DFT results

Compound	Case	Method	Remark	Result
CHC adsorbate layer on the mixed Mo–N termination of β-Mo$_{2}$N(001)	1.08 nm² cell	rev-vdW-DF2	-	work function of the adsorbate-covered surface at 9.3 per nm² 4.33 eV; average net Bader charge on each adsorbate at 9.3 nm^-2 -0.90 e
the reaction Co(CH2CHCH)* → Co* + CH2CHCH* on Si-terminated CoSi2(111)	-	harmonic transition-state theory on r2SCAN+rVV10//rev-vdW-DF2	the same calculation in rev-vdW-DF2 missed its lab check on barriers; the barrier may be too low, as DFT didn't follow the whole path	log10 of the rate constant of the forward reaction in s⁻¹ at 200 °C 7.3; log10 of the rate constant of the forward reaction in s⁻¹ at 300 °C 8.3; log10 of the rate constant of the forward reaction in s⁻¹ at 400 °C 9.0; base-10 logarithm of the per-site reverse rate constant in s⁻¹ at 300 °C and unit coverages 6.3
(100)-oriented Si$_{0.5}$Ge$_{0.5}$ with every surface dimer passivated as Si–OH and Ge–H, on alternate sides of the dimer row	etch step (*Ge)2(*GeH)Si(OH) + HF(g) → (*Ge)2(*GeH)SiF + H2O(g) (HF replacing OH), at the Si that starts bonded to O at 1.66, Ge at 2.39, Ge at 2.39 and Ge at 2.46 Å, whose 1.66 Å bond breaks, 1.22 nm² cell	RPBE//r2SCAN+rVV10	r2SCAN+rVV10 missed its lab check on barriers; one random arrangement of the alloy	ΔE‡ relative to the adsorbed reactants 1.11 eV; TS energy relative to isolated reactants 0.80 eV; backward activation energy E$_{a}$,b (adsorbed products as reference) 1.27 eV
HfO$_{2}$:Ba (Pca2₁, 3.12% cation-site substitution, 1.56% of O sites vacant for charge balance)	(001) film at -1% biaxial strain, one quasi-random Hf31BaO63 cell, uniform polarization reversal with oxygen crossing the cation planes, through Pbcm	r2SCAN+rVV10	-	volume per cation site at the transition state 32.59 Å^3; computed bandgap energy (at the transition state) 4.10 eV